compound, case, theory, electronic density of states near the Fermi level (within about 0.2 eV) [states/eV per atom]
iridium(IV) oxide, "(100)-oriented film, thickness t ≈ 11 Å", DFT-PBE, 0.799